At the DFT-PBE level, SnGe2SiO8 [Cmm2] (+2% biaxial strain in the (001) plane, other dimensions held) shows a mean electron mass of 0.21 electron masses.
At the PBE+D3(BJ) level, SnPtS4 [P2/m] (on the lattice of TiPtS4) shows a mean electron mass of 0.60 electron masses.
At the DFT (LDA) level, Al₃Ga₂In₂P₇ [I-4m2] (-2% [001] uniaxial strain) shows a mean electron mass of 0.33 electron masses.
At the DFT (LDA) level, AgRb₅Te₃ [P-62m] shows a mean electron mass of 0.21 electron masses.
According to DFT-PBEsol, ScGaAl2N4 [Cm] has a mean electron mass of 0.28 electron masses.
At the BLYP level, Zr₂LaCsO₆ [Amm2] (remark: doubtful) shows a mean electron mass of 0.84 electron masses.
At the DFT-PBEsol level, Cd₃SeTe₂ [Imm2] (under biaxial strain of -0.75% in the (010) plane) shows a mean electron mass of 0.05 electron masses.
According to PBE+D3, Cd₂CaP₂ [P-3m1] (+2% equibiaxial strain in (0001), other strain components zero) has a mean electron mass of 0.10 electron masses.
At the DFT-PBE level, TlO4Cl [F-43m] (+3% biaxial strain in the (001) plane) shows a mean electron mass of 0.82 electron masses.
According to DFT-PBE, AlSc₂N₃ [C2/m] (-3% [100] uniaxial strain) has a mean electron mass of 0.27 electron masses.
At the DFT-PBEsol level, ordered PbMgS₁.₇₅Se₀.₂₅ [Cm] (under biaxial strain of -0.5% in the (100) plane) shows a mean electron mass of 0.67 electron masses.
According to DFT-PBE, LiScAs2O7 [C2] has a mean electron mass of 0.58 electron masses.
At the GFN1-xTB (tight binding) level, ordered Sn₀.₂Si₀.₈C [Imm2] (remark: doubtful) shows a mean electron mass of 0.44 electron masses.
According to DFT-PBEsol, ordered Y₃Sc₀.₅In₀.₅N₄ [R-3m] has a mean electron mass of 0.27 electron masses.
According to PBE+D3(BJ), ordered Hg₀.₂₅Mg₀.₇₅S [P3m1] has a mean electron mass of 0.21 electron masses.
According to revTPSS, ScInB₂S₆ [R-3] has a mean electron mass of 0.78 electron masses.